Calculated properties

Crystal; Symmetry; Case; Method; Remark; Result
(111)-oriented CoSi2 with a bare surface ending in the atomic planes Si, Co, Si; -; In atom (bonded to 3 C, and to Co of the surface) of intact adsorbed InMe3, coverage 0.91 × 10¹⁴ cm⁻²; r²SCAN+rVV10; at best metastable, as a reacted form is lower; "In–C bond length 2.21 Å; distance from adsorbate In to the bonded surface Co atom 2.98 Å; vertical offset Δz from the highest non-H atom of the pre-adsorption surface 2.3 Å"
ZnF2(110) with one added ZnF2 unit; -; ligand transfer F* + AlCl(CH3)2 → CH3* + AlFCl(CH3), which hands CH3 to the added Zn atom (originally bonded to 5 F), 1.65 nm² cell; ωB97M-V//r²SCAN+rVV10; "not checked against measurements; a surface atom is also pulled from its site"; "reaction energy ΔE = E(separated products) − E(separated reactants) -0.65 eV; energy change from the separated reactants to the products as adsorbed, desorption not included -2.69 eV; product desorption energy 2.04 eV"
bare (111)-oriented Ir; -; "band of the antisymmetric Si-C stretch of CH3 bonded to Si (mixed with the rock of CH3 bonded to Si; one mode per cell) at the reacting site after the step SiMe3* → SiMe2* + Me* (earlier: SiMe3(NMe2) dissociates at its bond to NMe2), cell area 1.0 nm²"; rev-vdW-DF2; "such values missed their lab check in r2SCAN+rVV10; the product may have lower forms"; harmonic normal-mode frequency 643 cm-1
zinc-blende AlAs; F-43m; O on As's site, net spin 0 μB at charge +1 and 1 μB at charge 0; HISS; -; "configuration coordinate displacement ΔQ for the +1/0 transition 2.87 amu^½ Å; largest single-atom relaxation between charge states +1 and 0 0.50 Å"
heavily doped InP (F-43m) with 3.12% substitution of In by Ti ([Ti] = 6.1×10²⁰ cm⁻³); -; periodic array of neutral dopants, undoped r2SCAN+rVV10 lattice, site symmetry -42m, no SOC; LAK on r²SCAN geometries; "not checked against measurements; another form is close in energy, and other methods may prefer it"; "mean energy of the majority-spin Ti d level in the conduction band above the valence band edge 2.23 eV; bottom of the majority-spin titanium d band within the conduction band above the valence-band edge 1.95 eV; majority-spin Ti d band top in the conduction band, referenced to the valence band maximum 3.07 eV; occupation of the majority-spin Ti d level in the conduction band 0.0 %; Ti site-projected fraction of the majority-channel Ti d-like CB states 57 %"
bare Pd(111); -; "surface Pd atom (bonded to H and 9 Pd; 0.1 Å above the adsorbate-free surface's top heavy atom; one of 2 alike) beside reacted SiH2I2 (split into SiH (on Pd), H (on Pd) and 2 × I (on Pd)), coverage 0.95 per nm²"; PBEsol ΔSCF on r²SCAN+rVV10 geometries; "its lab check passed, but had no case like this; other products may be lower"; "Pd 3d5/2 core-level binding energy relative to EF (calibrated against one experimental peak) 335.00 eV; Pd 3d5/2 relative binding energy (substrate line set to zero) -0.09 eV"
rutile GeO2; -; point defect Tc_{Ge}, charge -1, spin 1, about D2h symmetry, nucleus: O with 3 Ge at 1.85 to 1.93 Å, 3.47 Å from the atom with the most spin, mean of 4 alike; r²SCAN on HSE06 geometries; -; "oxygen-17 quadrupole coupling constant (QCC) 7.80 MHz; local spin population from Voronoi analysis 0.000 electrons"
bilayer of GaSe-type Ga2SeTe (Te-Ga-Ga-Se from the bottom) on GaSe-type Ga2SeTe (Se-Ga-Ga-Te from the bottom) midway between AbbA BccB and AbbA CaaC stacking; -; stacking notation starts at the bottom, capitals mark anions; LDA; not checked against measurements; "ΔE_stack w.r.t. AbbA BccB 19.19 meV per unit cell; interlayer separation measured between the facing planes of atoms 3.508 Å"